DFT results

Task: estimate the r2SCAN, for the best-conducting or the mean polarisation result for Na2PtAl3O6 (space group R-3m) (remark: above a zero of ε1 at 1.80 eV that is too damped to count).
Answer: lowest plasmon excitation energy (polarization-averaged or polarized along the best-conducting direction) 3.99 eV

Task: estimate the r2SCAN+rVV10 result for TlNdS2 (space group R-3m).
Answer: density 6.19 g cm⁻³ and energy above the lowest-energy combination of other phases -10 meV/atom

Q: What does DFT-HSE06 give for PdSe5 (space group R-3)?
A: The calculated smallest direct band-gap energy E_g,dir is 1.98 eV, the density is 3.98 g cm⁻³ and the energy above the lowest-energy combination of other phases is 56 meV/atom.

Task: estimate the DFT-r2SCAN result for Be2SiS4 (space group Pmn21).
Answer: calculated smallest direct band-gap energy E_g,dir 3.60 eV